[r2SCAN+U] monoclinic RbFe(SO4)2 (space group #12): effective mass of holes in the b direction = 5.0 mₑ, effective hole mass along a direction 16° from the a axis = 5.2 mₑ, valence-band hole effective mass at an angle of 16° to the reciprocal axis c* = 22 mₑ
[r2SCAN+U] monoclinic KV6O11 (space group #4): hole effective mass at 13 degrees from the direction perpendicular to the bc plane = 3.1 mₑ, hole effective mass m_h* at 13° from [001] = 4.1 mₑ, effective mass of holes in the b direction = 14 mₑ
[r2SCAN+rVV10] monoclinic Ge3SCl4 (space group #9): effective mass of holes in the b direction = 2.9 mₑ, hole effective mass m_h* at 2° from [001] = 4.3 mₑ, hole effective mass at 2 degrees from the direction perpendicular to the bc plane = 15 mₑ
[r2SCAN+U] orthorhombic vanadium(III) oxyfluoride (VOF) (space group #62): c-axis hole effective mass = 2.0 mₑ, effective mass of holes in the b direction = 6.7 mₑ, hole effective mass along [100] = 8.2 mₑ
[r²SCAN] wurtzite cuprous hydride: valence-band hole effective mass within the ab plane = 0.61 mₑ, c-axis hole effective mass = 0.39 mₑ
[r2SCAN+rVV10] monoclinic NpSe2Cl2 (space group #12): hole effective mass along a direction 3° from [101] = 1.8 mₑ, hole effective mass along a direction 3° from [10−1] = 8.3 mₑ, effective mass of holes in the b direction = 14 mₑ
[r2SCAN+U] monoclinic cobalt nickel pyrophosphate (NiCoP2O7) (space group #5): hole effective mass along a direction 6° from [101] = 8.6 mₑ, hole effective mass along a direction 15° from [10−1] = 48 mₑ
[r²SCAN] hexagonal La4MnOS6 (space group #186): valence-band hole effective mass within the ab plane = 1.8 mₑ, c-axis hole effective mass = 1.5 mₑ
[r²SCAN] monoclinic double perovskite strontium gadolinium tantalate: hole effective mass m_h* at 7° from [001] = 2.8 mₑ, effective mass of holes in the b direction = 3.0 mₑ, hole effective mass at 7 degrees from the direction perpendicular to the bc plane = 4.0 mₑ
[r2SCAN+rVV10] monoclinic Rb2Nb2P2S11 (space group #11): effective mass of holes in the b direction = 1.9 mₑ, hole effective mass at 2 degrees from the direction perpendicular to the bc plane = 27 mₑ
[r2SCAN+rVV10] RbUI4 (space group C2/m): effective mass of holes in the b direction = 3.6 mₑ
[r2SCAN+rVV10] monoclinic Na2CeSbSe4 (space group #10): effective mass of holes in the b direction = 22 mₑ